We ran TM on SrZrSb in I4/mmm and found that its electronic DOS in a window of about ±0.2 eV centered on the Fermi energy is 0.974 states/eV per atom.
When Ca2LaPt2PdGa3 in Amm2 is calculated with SG4, the electronic DOS in a window of about ±0.2 eV centered on the Fermi energy is 0.555 states/eV per atom.
When Ni₃Te₄ in R3̄m (P = 15 GPa) is calculated with HISS, the electronic DOS in a window of about ±0.2 eV centered on the Fermi energy is 0.461 states/eV per atom.
When MnPdNiGa in I4̄m2 ((001) plane strained biaxially by +2%) is calculated with GGA-PBEsol, the electronic DOS in a window of about ±0.2 eV centered on the Fermi energy is 0.449 states/eV per atom, the ⟨vF⟩ is 4.505 10⁵ m/s, the electron spin polarization in an energy window around EF is -5.03 %, the maximum spin magnetic moment on a single atom is 3.484 μ_B, the magnetocrystalline anisotropy energy (positive for an easy axis) is -0.113 meV atom⁻¹ and the K_MCA (> 0 for an easy axis) is -1.385 MJ/m³.
We ran WC on IrRu₇ in Fm3̄m (cell parameters taken from IrNi₇) and found that its electronic DOS in a window of about ±0.2 eV centered on the Fermi energy is 0.708 states/eV per atom.
We ran BEEF-vdW on BaCaMn₄As₄ in Pm and found that its electronic DOS in a window of about ±0.2 eV centered on the Fermi energy is 0.687 states/eV per atom and its maximum spin magnetic moment on a single atom is 2.989 μ_B.
When HfAu4 in I4/mmm (on the lattice of NbAu4) is calculated with r²SCAN, the electronic DOS in a window of about ±0.2 eV centered on the Fermi energy is 0.518 states/eV per atom.
When Ba₂AgPd₃Al₄ in P4̄m2 is calculated with GGA-PBEsol, the electronic DOS in a window of about ±0.2 eV centered on the Fermi energy is 0.650 states/eV per atom.
We ran LAK on Ta3Ru in Pm-3n and found that its electronic DOS in a window of about ±0.2 eV centered on the Fermi energy is 0.612 states/eV per atom.
We ran DFT-LDA on HfNbS₃Te in P3m1 (remark: doubtful) and found that its electronic DOS in a window of about ±0.2 eV centered on the Fermi energy is 0.565 states/eV per atom.
When IrNiSi₄ in R3̄m (uniaxial strain ε = -0.8% along [0001]) is calculated with r²SCAN, the electronic DOS in a window of about ±0.2 eV centered on the Fermi energy is 0.185 states/eV per atom.
When InGeBi in Cm is calculated with optB86b-vdW, the electronic DOS in a window of about ±0.2 eV centered on the Fermi energy is 0.442 states/eV per atom.
We ran SCAN on MnCu₅P in P4/mmm and found that its electronic DOS in a window of about ±0.2 eV centered on the Fermi energy is 0.378 states/eV per atom, its electron spin polarization in an energy window around EF is -8.97 % and its maximum spin magnetic moment on a single atom is 3.988 μ_B.
We ran HSEsol on La2Ir3CuGa4 in P-4m2 (-2% biaxial strain in the (110) plane) and found that its electronic DOS in a window of about ±0.2 eV centered on the Fermi energy is 0.584 states/eV per atom and its avg. in-plane stress (+ = tension) is 0.063 GPa.
When IrNi₃Ge₂Si₂ in Pm (uniaxial strain ε = +2.4% along [001]) is calculated with WC, the electronic DOS in a window of about ±0.2 eV centered on the Fermi energy is 0.298 states/eV per atom.
When Pb₄S₃ in R3̄m is calculated with r²SCAN, the electronic DOS in a window of about ±0.2 eV centered on the Fermi energy is 0.323 states/eV per atom, the G_Hill is 14.69 GPa, the VRH Young's modulus is 39.78 GPa, the C11 is 63.19 GPa, the C12 is 27.40 GPa and the C13 is 41.59 GPa.
When FeAuSb4 in P2/m is calculated with SCAN, the electronic DOS in a window of about ±0.2 eV centered on the Fermi energy is 0.425 states/eV per atom.
We ran PBEsol+D3(BJ) on BaSb in Fm-3m and found that its electronic DOS in a window of about ±0.2 eV centered on the Fermi energy is 1.555 states/eV per atom and its ⟨vF⟩ is 3.718 10⁵ m/s.
When ScTa6Nb2 in P-3m1 (+2% uniaxial strain along [11-20], other dimensions held) is calculated with r²SCAN, the electronic DOS in a window of about ±0.2 eV centered on the Fermi energy is 1.134 states/eV per atom, the E_strained − E_unstrained is 4.976 meV atom⁻¹ and the uniaxial stress (tension positive) is 4.562 GPa.
When CaVCrB₆ in Imm2 (ε_biax = +1.6% in the (001) plane, all other strains zero) is calculated with r²SCAN, the electronic DOS in a window of about ±0.2 eV centered on the Fermi energy is 0.394 states/eV per atom, the E_strained − E_unstrained is 7.371 meV atom⁻¹ and the avg. in-plane stress (+ = tension) is 7.541 GPa.
When Ca2AuGe2 in C2/m is calculated with GGA-PBEsol, the electronic DOS in a window of about ±0.2 eV centered on the Fermi energy is 0.296 states/eV per atom.
We ran GGA-PBEsol on ZrV₂C₂ in Immm (cell parameters taken from ZrNb₂C₂) and found that its electronic DOS in a window of about ±0.2 eV centered on the Fermi energy is 0.476 states/eV per atom.
We ran GGA-PBEsol on VCoGe₂ in P4/nmm (ε_biax = +1% in the (001) plane, all other strains zero) and found that its electronic DOS in a window of about ±0.2 eV centered on the Fermi energy is 0.769 states/eV per atom, its E_strained − E_unstrained is 3.277 meV atom⁻¹ and its avg. in-plane stress (+ = tension) is 3.803 GPa.
When NiSbSn in R3̄m (ε_biax = -1.5% in the (0001) plane, all other strains zero) is calculated with r²SCAN, the electronic DOS in a window of about ±0.2 eV centered on the Fermi energy is 0.474 states/eV per atom, the E_strained − E_unstrained is 6.071 meV atom⁻¹ and the avg. in-plane stress (+ = tension) is -3.119 GPa.
We ran DFT-LDA on WSn₂S₆ in C2/m (uniaxial strain ε = -1% along [010]) and found that its electronic DOS in a window of about ±0.2 eV centered on the Fermi energy is 0.543 states/eV per atom.
We ran MS2 on TaNbSe in P4mm (cell parameters taken from TaNbS) and found that its electronic DOS in a window of about ±0.2 eV centered on the Fermi energy is 0.479 states/eV per atom.
We ran DFT-LDA on PbMoSe₃Te in Pm and found that its electronic DOS in a window of about ±0.2 eV centered on the Fermi energy is 0.671 states/eV per atom.
We ran PBEsol+SOC on Fe₃Mo in Pm3̄n (remark: doubtful) and found that its electronic DOS in a window of about ±0.2 eV centered on the Fermi energy is 0.556 states/eV per atom, its maximum spin magnetic moment on a single atom is 2.086 μ_B and its magnitude of the largest atomic orbital magnetic moment is 0.064 μ_B.
When Al2B2P3Sb in P3m1 (on the lattice of Al2B2P3As) is calculated with DFT-LDA, the electronic DOS in a window of about ±0.2 eV centered on the Fermi energy is 0.281 states/eV per atom.
When TaNbC₂ in C2/m is calculated with r²SCAN, the electronic DOS in a window of about ±0.2 eV centered on the Fermi energy is 0.412 states/eV per atom.
When Ca₂MgCu₂ in Immm is calculated with HSE, the electronic DOS in a window of about ±0.2 eV centered on the Fermi energy is 0.471 states/eV per atom, the G_Hill is 17.00 GPa, the VRH Young's modulus is 44.26 GPa, the Poisson's ratio from the Hill-averaged bulk and shear moduli is 0.301, the polycrystalline longitudinal sound velocity is 4.312 km/s and the vt (polycrystal) is 2.299 km/s.
We ran GGA-PBEsol on NbRh₂Zn in I4/mmm (+1.8% [001]/[110] shear strain) and found that its electronic DOS in a window of about ±0.2 eV centered on the Fermi energy is 0.381 states/eV per atom, its ⟨vF⟩ is 5.667 10⁵ m/s, its E_strained − E_unstrained is 1.605 meV atom⁻¹ and its shearing stress is 1.977 GPa.